Compound & Space group & System & Method & Cell volume per atom [Å³/atom] \\
\hline
HfN4Zr3 & R-3m & uniaxial strain ε = -2.25% along [0001] & DFT-PBEsol & 12 \\
HfNbO8Zr2 & Pmm2 & uniaxial strain ε = +1.5% along [100] & PET-MAD-S 1.6 (machine-learned potential) & 11 \\